{"compound": "NbTaC2", "space_group": "P-6m2, #187", "system": "P incorporated on the C sublattice, 5.56% P doping", "method": "PBE", "unit cell dimension a [angstrom]": 3.136, "unit-cell parameter c [angstrom]": 5.402, "mean distance between the dopant and its 6 nearest neighbours [angstrom]": 2.402, "relative change in mean atomic volume [%]": 2.452}
{"compound": "NiLaSi2", "space_group": "Cmcm, #63", "system": "(001) facet, film thickness 6.1 Å", "method": "r²SCAN", "electron work function [eV]": 3.7}
{"compound": "TiHfGe2Si2", "space_group": "F222, #22", "system": "(110) facet, film thickness 6.5 Å", "method": "PBEsol", "density of states within about 0.2 eV of the Fermi energy [states/eV per atom]": 0.476}
{"compound": "Sn2S3Se", "space_group": "Cm, #8", "system": "two-dimensional structure, 1-layer", "method": "rev-vdW-DF2", "remark": "doubtful", "ionization energy [eV]": 6.4}
{"compound": "zinc-blende BP", "space_group": "F-43m", "system": "Ge substituting for P, 1 in 27", "method": "PBEsol", "unit cell dimension a [angstrom]": 4.530, "mean distance between the dopant and its 4 nearest neighbours [angstrom]": 2.044, "relative change in mean atomic volume [%]": 0.574}
{"compound": "Pb8SeS7", "system": "sheet", "method": "revTPSS", "electron affinity (EA) [eV]": 2.7}
{"compound": "CaF2", "space_group": "Fm-3m, #225", "system": "(111) facet, film thickness 9.6 Å", "method": "PET-MAD-S 1.6 (machine-learned potential)", "surface energy [J m⁻²]": 0.5, "measured": "surface energy 0.45 J/m² ((111) face, 298 K)"}
{"compound": "SnSi6Ge7", "space_group": "R3", "system": "C substituting for Ge (site 3 of 3), 1 in 21", "method": "SevenNet-0 (machine-learned potential)", "energy of substitution [eV]": 1.7}